DFT results

Task: estimate the r2SCAN+rVV10 result for the reaction P-O + H2O → P-OH + H-O of one molecule with one P-O bond in P-doped silica glass (PSG, atomic P/Si = 1/8, Si32P4O74 supercell) (for one representative 1.59 Å P–O bond, attacked P coordinated by 4 O, leaving O by 2 P, P–O–P angle 133°) (remark: not checked against measurements; the glass is a bond-switching model).
Answer: E(pre-reaction complex) − E(empty glass) − E(free molecule) -0.60 eV

Task: estimate the BEEF-vdW on rev-vdW-DF2 geometries result for an ordered monolayer of the phosphonic acid C6H7O3P (R-PO(OH)2 → RPO3H* + H*, R = phenyl, H* on a surface anion) on bare monoclinic HfO2(-111) substrate (coverage 4.58 molecules nm⁻², 2 per surface cell) (remark: this kind of calculation missed its lab check; such changes were mostly too negative; a proton has passed between the heads, so the equation gives their average form).
Answer: change in work function after coating, taken as the vacuum-level step with band bending neglected -1.48 eV

Q: What does scalar-relativistic r2SCAN give for a pair of neutral Ni and Te atoms in vacuum (lowest-lying electronic state obtained)?
A: The energy spacing of the two most stable electronic configurations identified at an interatomic distance of 1.4 Å is 1 eV, the energy spacing of the two most stable electronic configurations identified at an interatomic distance of 1.5 Å is 1 eV, the energy spacing of the two most stable electronic configurations identified at an interatomic distance of 1.8 Å is 0.91 eV, the energy spacing of the two most stable electronic configurations identified at an interatomic distance of 2 Å is 0.56 eV and the energy spacing of the two most stable electronic configurations identified at an interatomic distance of 2.2 Å is 0.32 eV.

Q: What does rev-vdW-DF2 on r2SCAN+rVV10 geometries give for one NO molecule in amorphous hydrogenated carbon (a-C:H) containing 36 at.% hydrogen (C96H54 model) (bottleneck geometry for a single cell: centre to nearest atom of the empty glass 1.56 Å, shortest guest–glass separation N···H 1.91 Å) (remark: not checked against measurements; the glass is a bond-switching model; the search can miss sites where the gas takes an electron or reacts; the gas reacts beyond the saddle)?
A: The Ea for permeation (highest transition state on the easiest route through the glass vs. the free gas) is 1.27 eV and the overall diffusion barrier along the optimal minimum-energy path (MEP) through the glass, referenced to the lowest-energy site is 1.36 eV.

Q: What does r2SCAN give for the N_O defect in a-In-Zn-O (In/Zn = 1/3) (on a fourfold-coordinated O site with Zn neighbors at 1.96, 1.96, 2.00 and 2.05 Å in the defect-free host) (remark: a learned potential made the glass; not checked against measurements, and a related check on crystals missed; the RPA puts such levels lower in energy; one site in one model)?
A: The charge-state transition level (+1/-1) under the CBM is 0.80 eV.

Q: What does harmonic transition-state theory on rev-vdW-DF2 give for the elementary step RuO(acac)* → O* + Ru(acac)* over Ru(10-11) (acac: acetylacetonate) (remark: this method missed its lab check on barriers)?
A: The log10 k_fwd (s⁻¹) at 200 °C is 9.3, the log10 k_fwd (s⁻¹) at 300 °C is 10.0 and the log10 k_fwd (s⁻¹) at 400 °C is 10.5.

Q: What does r2SCAN+rVV10 give for the reaction Hf(MeCp)2Me(OMe) → Hf(MeCp)2(OMe)* + Me* (Hf(MeCp)2Me(OMe) = methoxo(methyl)bis(methylcyclopentadienyl)hafnium) on Cu2O(100) with 5.6 bridging OH/nm² (model of native copper oxide) (1.43 nm² of surface per supercell)?
A: The Bader partial charge on the reacting Cu atom in the transition-state structure is 0.63 e, the Bader partial charge on the reacting O atom in the transition-state structure is -1.23 e, the Bader partial charge on the reacting Hf atom in the transition-state structure is 2.34 e and the Bader partial charge on the reacting C atom in the transition-state structure is -0.51 e.

Q: What does B2GP-PLYP-D3(BJ)//ωB97X-D3(BJ) give for I⁺ fragment ion production via e⁻ + TiI3 → TiI2 + I⁺ + 2e⁻ in the gas phase (remark: not checked against measurements; includes a large, rough spin-orbit shift)?
A: The thermochemical threshold at 0 K is 13.31 eV.

Task: estimate the PBE0-D3(BJ)//ωB97X-D3(BJ) result for the gas-phase dissociative electron attachment e⁻ + SiMe2(iBu) → SiMe2⁻ + iBu (remark: not checked against measurements).
Answer: thermochemical threshold at 0 K 2.14 eV

Task: estimate the ωB97M-V/C-PCM//B3LYP-D4 with no outer waters result for the aqueous complexation of the [Cu(H2O)4]⁺ cation by the C6H4NO2⁻ anion to produce [Cu(C6H4NO2)(H2O)] + 3 H2O (ligand, in any protonation state: picolinate) (remark: the same calculation in ωB97M-V/SMD missed its lab check; a structure keeps a stray imaginary mode).
Answer: log K for binding at 25 °C 12.7

Q: What does LAK on r2SCAN geometries give for a Zn atom (bonded to 5 O; 3.94 Å from the defect) at an O vacancy (charge 0; the missing O was bonded to 2 In and 1 Ga; nearest metals In at 1.5 Å, In at 1.6 Å, Ga at 2.9 Å, Ga at 3.1 Å and In at 3.4 Å) in amorphous In-Ga-Zn oxide (In:Ga:Zn = 3:1:2) (remark: such values missed their lab check; a learned potential made the glass; it may ionize in a larger cell; includes a lasting rearrangement of the glass)?
A: The ⁶⁷Zn quadrupole coupling constant (C_Q) is 27.3 MHz.

Q: What does PBE0-D3(BJ)//ωB97X-D3(BJ) give for the gas-phase dissociative ionization e⁻ + NEt2 → CH3CHNCH2CH3⁺ + H + 2 e⁻ (parent molecule: diethylaminyl radical) (remark: not checked against measurements)?
A: The thermochemical threshold at 0 K is 9.71 eV.

Task: estimate the HSE06 result for an O vacancy with added H near the interface of amorphous Al2O3 on bixbyite In2O3(001) (0.1 Å into the amorphous Al2O3 from interface 1) (remark: one site in one model; the passivant doesn't stay bonded at the defect; this method missed its lab check).
Answer: +3/+1 transition level above the VBM of bixbyite In2O3 2.43 eV

Task: estimate the LAK on r2SCAN geometries result for a Zn atom (bonded to 4 O; 4.00 Å from the defect) at an O vacancy holding one H (charge +1; as H on metal; the missing O was bonded to 1 Ga and 3 Zn; nearest metals Zn at 1.5 Å, Zn at 2.1 Å, Zn at 2.1 Å, Ga at 2.4 Å and Zn at 3.4 Å) in amorphous Ga-Zn oxide (Ga:Zn = 1:5) (remark: such values missed their lab check; a learned potential made the glass).
Answer: ⁶⁷Zn quadrupole coupling constant (C_Q) 30.8 MHz

Q: What does HSE06 on r2SCAN geometries give for an O atom (bonded to 4 In; 3.46 Å from the defect) at interstitial H (charge -1; as a hydroxyl; nearest metals Ga at 2.7 Å, In at 2.7 Å, In at 2.8 Å, In at 2.9 Å and In at 3.1 Å) in amorphous indium gallium zinc oxide with an atomic ratio of In:Ga:Zn = 2:2:1 (remark: such values missed their lab check; a learned potential made the glass; metals trap two of the electrons, and in HSE06 such forms are almost never as stable as charge +1)?
A: The ¹⁷O quadrupolar coupling constant C_Q is 3.01 MHz.

Task: estimate the TASK result for an O vacancy near the interface of Al2O3 on 4H-SiC(0001) (3.1 Å into the amorphous Al2O3 from interface 2, the C face, (000-1), of 4H-SiC against Al2O3, at a site bonded to 3 Al) (remark: one site in one model; a lower structure may be missing; the same calculation in HSE06 missed its lab check).
Answer: ε(+2/+1) − E_VBM, 4H-SiC 0.75 eV